First-principles data

formula & space group & case & functional & remark & energy relative to the Im-3m order [meV/atom] \\
\hline
intermetallic Pd₃PtCu₄ & No. 123 & P4/mmm order with 33% unlike pairs & EAM (force field) & - & -17.71 \\
intermetallic V₄MnMo₃ & No. 123 & P4/mmm order with 33% unlike pairs & optB88-vdW & doubtful: it includes the strain energy of another functional's geometry & -1.899 \\
intermetallic Pd₄Mg₃Al & No. 123 & P4/mmm order with 33% unlike pairs & EAM (force field) & - & -39.20 \\
intermetallic Ni₃AgIn₄ & No. 123 & P4/mmm order with 33% unlike pairs & PET-OMAD-S (machine-learned potential) & - & -27.38 \\